Calculated properties

GaB₄As₄Sb (No. 82) / PET-OMAD-S (machine-learned potential) / θD from the mean sound velocity: 497.6 K
Ba-Mg-Ga compound Ba₅Mg₄Ga (No. 123), (101) facet, 8.1 Å thick film / r²SCAN+SOC / work function Φ: 2.67 eV
InGa3Al3N7 (R3m), neutral Ga-on-Al antisite (site 3 of 3), 42-atom cell / r²SCAN / calculated widest DOS gap near the Fermi level EF: 1.487 eV / calculated electronic gap between occupied and empty levels: 1.487 eV
NbWMn4 (F-43m), Zr substituting for W, 1 in 4 / PET-OMat-S (machine-learned potential) / substitution energy: -0.27 eV
Al₃PAs₂ (No. 36), (110) facet, 11.9 Å thick film / TASK / electron affinity χ: 3.26 eV
Ta-Ru-Fe-Al compound TaRuFeAl (No. 216), (110) facet, 4.2 Å thick film / PBEsol+DMFT / highest long-lived on-site d-electron moment in the paramagnetic (PM) phase: 1.043 μB / largest instantaneous d-shell magnetic moment: 2.011 μB / mass enhancement factor: 1.984
HgPbBaO₂Br₂ (No. 8), (010) facet, 10.3 Å thick film / HISS+SOC / valence band maximum below the vacuum level: 6.23 eV
tantalum niobium germanide (Ta₄NbGe₃) (No. 140), (100) facet, 10.1 Å thick film / HISS / calculated electronic band gap: 0.00 eV
Fe-Co-Ga compound Fe₃Co₄Ga (No. 123), point defect Ga_{Co}⁰, 32-atom cell, μi = μi(pure element) / r²SCAN / E_form: 0.87 eV
NiAu4Cu5 (P4/mmm) / optPBE-vdW / density of states within about 0.2 eV of the Fermi energy: 0.356 states/eV per atom
fluorite-type Sn₂Pt, point defect Au_{Pt}, sublattice concentration 1/8 / PBEsol / density of states within about 0.4 eV of the Fermi energy: 0.391 states/eV per atom
ordered Sn₀.₂₅Ge₀.₇₅SSe (No. 16) / rVV10 / average volume per atom: 28.4 A^3/atom
Mo-Ru-Co compound Mo₂Ru₃Co₃ (No. 187) / OFR2 / density of states within about 0.4 eV of the Fermi energy: 0.926 states/eV per atom
In6AlP2As5 (R3m) / MACE-MPA-0 (machine-learned potential) / elastic tensor component C44: 20.07 GPa / Poisson's ratio νH in the Hill approximation: 0.324 / estimated Vickers hardness (empirical correlation): 3.533 GPa
romarchite (SnO) / LDA / density of states within about 0.2 eV of the Fermi energy: 0.067 states/eV per atom
indium aluminum antimonide (InAl₂Sb₃) (No. 5), (100) facet, 20.0 Å thick film / HSE06 / mean nearest-neighbour distance: 2.688 Å / slab thickness between the outermost nuclei: 18.28 Å / shortest interatomic distance d_min: 2.632 Å
ruthenium boride (RuB) (No. 71), (100) facet, 7.2 Å thick film / r²SCAN / surface energy γ: 2.73 J/m²
GaBAs2 (P3m1), (11-20) surface, 7.3 Å film / r²SCAN / electron affinity χ: 4.11 eV
Ba₃SSe₂ (No. 15), point defect Sb_{S}, sublattice concentration 1/6 / r²SCAN (remark: doubtful: two programs disagree under PBEsol) / maximum atom-resolved spin moment: 0.580 μB
tungsten chromium nitride (W₅Cr₃N₈) (No. 156), point defect C_{N} (site 1 of 8), with 12.5% carbon / PBEsol+DMFT / highest long-lived on-site d-electron moment in the paramagnetic (PM) phase: 1.946 μB / largest instantaneous d-shell magnetic moment: 2.512 μB
NaCsPH (No. 156), (11-20) facet, 10.2 Å thick film / PBEsol / surface energy γ: 0.34 J/m²
manganese aluminum silicide (MnAlSi) (No. 129), (001) facet, 11.4 Å thick film / PBEsol / magnetization M: 0.60 μB per atom
Mg2HfZn3 (P4/mmm), (110) surface, 8.9 Å film / PBEsol / density of states within about 0.2 eV of the Fermi energy: 0.483 states/eV per atom
Pt-Cu compound Pt₅Cu (No. 123), (110) facet, 3.9 Å thick film / r²SCAN+SOC / work function Φ: 5.64 eV
La2PdAgGe2 (P-6m2) / SCAN+rVV10 / density of states within about 0.4 eV of the Fermi energy: 0.591 states/eV per atom
manganese aluminum germanide (MnAlGe) (No. 62), (100) facet, 12.4 Å thick film / r²SCAN / maximum atom-resolved spin moment: 3.805 μB
ordered Si₀.₅Ge₀.₅ (No. 69), (100) facet, hydrogen-terminated film, 13.7 Å thick / PBEsol / valence band maximum below the vacuum level: 4.37 eV
Mg-Hf-Zn compound MgHfZn₁₁ (No. 2), point defect Li_{Zn} (site 5 of 7), sublattice concentration 1/22 / r²SCAN+SOC (remark: doubtful: it includes the strain energy of another functional's geometry) / substitution energy: -0.20 eV
ruthenium zinc silicide (Ru₆ZnSi₅) (No. 12), point defect As_{Si} (site 1 of 3), sublattice concentration 1/10 / PET-OMAD-S (machine-learned potential) / substitution energy: 1.56 eV
Nb₅C₄N (No. 166), point defect O_{N}, sublattice concentration 1/4 / r²SCAN (remark: doubtful) / substitution energy: -1.78 eV
rubidium palladium hydride (Rb₂PdH₄) (No. 136), (100) facet, 5.8 Å thick film / HSE06 / calculated smallest direct gap: 4.100 eV
Sr2GdRuO6 (P21/c), neutral Gd-on-Ru antisite, 40-atom cell / PBEsol (remark: not the ground state) / average outward movement of the atoms coordinating the defect site: 0.226 Å / maximum host-atom displacement: 0.397 Å